First-principles data

| compound | symmetry | theory | result |
|---|---|---|---|
| La2P3 | R-3m, no. 166 | r²SCAN | Vzz at the La nucleus -2.58 ×10²¹ V/m²; asymmetry parameter of the electric field gradient at La 0.00; La NQCC (absolute value) 12.8 MHz; highest ν_NQR(La) 2.75 MHz |
| Nowotny–Juza CdLiAs | - | r²SCAN | average QTAIM charge of Li 0.88 e; average QTAIM charge of Cd 0.44 e; average QTAIM charge of As -1.32 e |
| SrAlO4B | Pccn, no. 56 | r²SCAN | stiffness matrix element C44 14.5 GPa; stiffness matrix element C55 38.5 GPa; stiffness matrix element C66 23.0 GPa |
| RbScSe2O6 | P63mc, no. 186 | r²SCAN | electron effective mass 2.00 m_0 |